DFT results

| compound | symmetry | system | method | remark | result | measured |
|---|---|---|---|---|---|---|
| L12 Fe3Ga | - | +1.5% uniaxial strain parallel to [111] | HISS | doubtful: the cells may be in different spin or electronic states, so their differences needn't come from the stated change | density of states within about 0.2 eV of the Fermi energy 0.366 states/eV per atom; spin polarization P close to the Fermi level -35.00 %; maximum local spin moment 2.934 μ_B | unstrained Fe3Ga (Fm-3m): ordered moment 2.18 μB (for Fe, 298 K, site D) |
| C10H8N6 | P21/c | +1.12% shear deformation between [100] and [010] | HSE06+D3 | - | calculated direct gap Eg,dir 4.313 eV; elastic strain energy 0.024 meV/atom; shear stress σs 0.069 GPa | - |
| C34H22S4 | C2/m | pressurized to 0.5 GPa | r2SCAN+D3(BJ) | - | calculated band gap 0.94 eV | - |
| Au2CdZn | I4/mmm | - | SCAN | - | calculated band gap 0.00 eV | - |